Simulation summary

## H2O2 on the Si(100)-(2×1):H surface, one H on every dimer atom, coverage 0.85 per nm², reacted: split into O (on Si) and OH2 (unbound), 1 O-O and 1 O-H bonds opened and 1 O-H bond formed
r2SCAN+rVV10 results
remark: not checked against measurements; other products may be lower
energy of reactive adsorption from the gas phase, negative for exothermic adsorption: -5.41 eV

## OH adsorbed on α-cristobalite SiO2(101) with 4.9 Si-CH3 per nm², coverage 0.61 per nm², reacted: its O on 1 Si, CH3 came loose from the slab, and in the surface 1 Si-C bond opened
ωB97M-V//r2SCAN+rVV10 results
remark: not checked against measurements; other products may be lower
energy of reactive adsorption from the gas phase, negative for exothermic adsorption: -1.96 eV